Calculated properties

With r2SCAN, we obtain for a neutral vacancy on the silicon sublattice in Al₃MnSc₃Si₂ (P6̄2m, no. 189) (Si-rich conditions) an energy of formation of 2.34 eV.

Calculations on a neutral vacancy on the aluminum sublattice in hexagonal Al₂CaO₄ (Wyckoff 6c, x = 0.02, y = 0.34, z = 0.7, aluminum-rich) with r2SCAN yield an energy of formation of 12.03 eV.

Calculations on a neutral O vacancy in Sn3GeO8 (Immm) (site 4h at 0 0.2 0.5, O-rich) with r2SCAN yield an energy of formation of 4.03 eV.

Calculations on a neutral vacancy on the platinum sublattice in Sn₂ZnPtBa (P4/nmm, no. 129) (Pt-rich conditions) with r2SCAN yield an energy of formation of 2.19 eV.

Calculations on a neutral vacancy on the oxygen sublattice in Fe₂MgCu₃O₈ (R3̄m, no. 166) (Wyckoff 6c, x = 0, y = 0, z = 0.25, oxygen-rich) with r2SCAN+U yield an energy of formation of 1.83 eV.

With r2SCAN, we obtain for a neutral Lu vacancy in LuBiO4 (C2/c) (Lu-rich) an energy of formation of 14.09 eV.

With r2SCAN, we obtain for a neutral Ni vacancy in La3Ni2Pt2Ge4 (Immm) (Ni-rich) an energy of formation of 0.82 eV.

Calculations on a neutral vacancy on the nitrogen sublattice in Tb₄N₂Se₃ (C2/m, no. 12) (N-rich conditions) with r2SCAN yield an energy of formation of 3.68 eV.